At the DFT-r2SCAN level, La₈Cu₃O₁₆ [#2] shows a distance to the convex hull of 45 meV atom⁻¹, an atomization energy per atom of 6.19 eV/atom and a theoretical density of 7.02 g/cm^3.
At the DFT-r2SCAN level, Ca₂PtGe₃ [#8] shows a Ca-3d N(EF) per eV per Ca atom of 0.15, a Pt-5d N(EF) per eV per Pt atom of 0.17, a Ge-4s N(EF) per eV per Ge atom of 0.037 and a Ge-4p N(EF) per eV per Ge atom of 0.25.
At the DFT-r2SCAN level, Au₃Ge₂ [#63] shows a reflectance at 450 nm of 71 %, a reflectance at 550 nm of 73 %, a reflectance at 633 nm of 75 % and a reflectance at 650 nm of 75 %.
At the DFT-r2SCAN level, Ni₁₅Sb₄As [#123] shows a theoretical band-gap energy of 0.0 eV.
At the DFT-r2SCAN level, BaCu₃Se₃ [#223] shows an EFG asymmetry parameter η at the Se site of 0.00.
According to r²SCAN+U, BiMnO(PO₄) [#2] has an average Bader volume of Bi of 19.6 Å3, an average Bader volume of Mn of 10.3 Å3, an average Bader volume of P of 2.8 Å3 and an average Bader volume of O of 14.5 Å3.
At the r²SCAN+rVV10 level, LiCdSBr [#156] shows a theoretical band-gap energy of 2.3 eV.
At the DFT-HSE06 level, RbNiFeF₆ [#149] shows a max. abs. magnetic moment per Fe atom (within atomic spheres) of 4.13 μ_B and a max. abs. magnetic moment per Ni atom (within atomic spheres) of 1.76 μ_B.
According to r²SCAN+rVV10, C₈H₁₂N₆O₃ [#2] has an electron effective mass along a of 1.6 m_0 and an electron effective mass along a direction 4° from [01−1] of 9.2 m_0.
At the DFT-r2SCAN level, Nb₄W₃Mo₄ [#12] shows a 400–700 nm absorption cross section per volume of a sphere in water in the small-particle limit of 11 μm²/μm³ and a 700–1350 nm absorption cross section per volume of a sphere in water in the small-particle limit of 3.8 μm²/μm³.
At the DFT-r2SCAN level, Ti₃MoC₃ [#63] shows a principal EFG component Vzz at the Mo site of 9.18 ×10²¹ V/m², an EFG asymmetry parameter η at the Mo site of 0.97, a size of the Mo NMR quadrupolar coupling CQ of 4.88 MHz and a highest zero-field quadrupole resonance frequency of the Mo nuclei of 1.30 MHz.
At the r²SCAN+rVV10 level, La₂NiCuBi₄ [#115] shows a principal EFG component Vzz at the La site of -2.01 ×10²¹ V/m², an EFG asymmetry parameter η at the La site of 0.84, a size of the La NMR quadrupolar coupling CQ of 10.0 MHz, a highest zero-field quadrupole resonance frequency of the La nuclei of 1.99 MHz, a principal EFG component Vzz at the Cu site of 0.32 ×10²¹ V/m² and an EFG asymmetry parameter η at the Cu site of 0.00.